{"compound": "beta-Ga2O3", "space_group": "C2/m", "system": "S on O's site next to a vacancy of Ga, on the Ga site with 4 O neighbours at a mean 1.84 Å and the O site with 3 Ga neighbours at a mean 1.87 Å, net spin 1 μB at charge 0 and 0 μB at charge -1", "method": "HSE06", "remark": "the same atoms are lower as another defect; the host also self-traps holes; such values missed their lab check", "FWHM at 0 K of the luminescence from hole capture by a centre of charge -1 [eV]": 0.48}